First-principles data

Formula	Space group	Case	Functional	Remark	Result
Nb₂CN	P3m1	neutral H interstitial (Hᵢ), 36-site supercell, all Δμ = 0 relative to the elemental phases	PW91	doubtful: it includes the strain energy of another functional's geometry	defect formation enthalpy ΔHf -0.44 eV
distrontium cuprate	Immm	(010) surface, 7.8 Å thick film	DFT-PBEsol	-	electron affinity χ 2.92 eV